Calculations on a free-standing (011) film of 8 cation layers cut from polar orthorhombic (Pca21) ZrO2 (polar axis c, with 1 × (O replaced by 2 Cl) on each face per 38 Å² cell, faces named by its polarization as cut) with PBEsol on r²SCAN+rVV10 geometries (remark: not checked against measurements; the film left that phase as it relaxed, and what it became depends on the search) yield a surface excess energy per unit area, averaged over the top and bottom surfaces and referenced to the crystal and free HCl and H2O at 0 K of 0.560 J/m2, an energy with respect to the bulk monoclinic (P21/c) phase and isolated HCl and H2O molecules at 0 K of 217.6 meV per cation and a vacuum level of the positively polarized surface relative to the negatively polarized surface of 0.00 eV.

With one-shot HSE06 on r²SCAN+rVV10 orbitals and geometries, we obtain for a substrate-free HfO2 film with a thickness of 8 cation layers, cut parallel to the (011) plane of the polar Pca21 crystal (c-axis polarization, per 37 Å² cell: 2 extra F⁻ on the positive side, 2 F in place of O on the negative side) (remark: not checked against measurements; includes the effect of the field from its faces' net charge; it may have no barrier to the lower form; only metastable) a surface excess energy per unit area, averaged over the top and bottom surfaces and referenced to the crystal and free HF and H2O at 0 K of 0.760 J/m2 and an energy with respect to the bulk monoclinic (P21/c) phase and isolated HF and H2O molecules at 0 K of 292.1 meV per cation.

Calculations on a substrate-free Hf0.5Zr0.5O2 film with a thickness of 6 cation layers, cut parallel to the (001) plane of the polar Pca21 crystal (polar axis c, Hf and Zr in alternate planes, with 1 × (O replaced by NH) on each face per 26 Å² cell, faces named by its polarization as cut) with one-shot HSE06 on r²SCAN+rVV10 orbitals and geometries (remark: not checked against measurements; the film left that phase as it relaxed, and what it became depends on the search) yield a surface excess energy per unit area, averaged over the top and bottom surfaces and referenced to the crystal and free NH3 and H2O at 0 K of 1.976 J/m2 and an energy with respect to the bulk monoclinic (P21/c) phase and isolated NH3 and H2O molecules at 0 K of 610.4 meV per cation.